Calculated properties

## HfMoS4 in P-6m2, neutral vacancy on the Mo sublattice (VMo), cell size N_atoms = 24
PBE results
density of electronic states g(E) within roughly 0.4 eV on either side of the Fermi level: 0.355 states/eV per atom

## cubic BaMoO3, neutral vacancy on the O sublattice (VO), cell size N_atoms = 40
PBEsol results
density of electronic states g(E) within roughly 0.4 eV on either side of the Fermi level: 0.407 states/eV per atom

## TaP in P-6m2, Te at the P position (TeP), biaxial ε_∥ = -1.2% on (0001), 12.5% Te
PBEsol results
density of electronic states g(E) within roughly 0.4 eV on either side of the Fermi level: 0.224 states/eV per atom

## SiTiN2 in R-3m
r2SCAN results
density of electronic states g(E) within roughly 0.4 eV on either side of the Fermi level: 0.199 states/eV per atom